Ag₆SbAsS₆ [R3, #146]; r2SCAN; average Bader volume per Ag atom: 21.0 Å³; average Bader volume per Sb atom: 25.1 Å³; average Bader volume per As atom: 20.5 Å³; average Bader volume per S atom: 23.5 Å³
V2Mo3Cr [Cmmm]; r2SCAN; average Bader volume per V atom: 10.6 Å³; average Bader volume per Mo atom: 17.1 Å³; average Bader volume per Cr atom: 11.7 Å³